formula, space group, theory, remark, energy of mixing from Mo3RuCN and W3RuCN in the Imm2 structure [meV/atom]
MoW2RuCN, Imm2, LDA, doubtful: it includes the strain energy of another functional's geometry, -7.935
CMo2NRuW, "C2, #5", optB88-vdW, doubtful: it includes the strain energy of another functional's geometry, 17.52
C2MoN2Ru2W5, "C2, #5", LDA, doubtful: it includes the strain energy of another functional's geometry, -6.117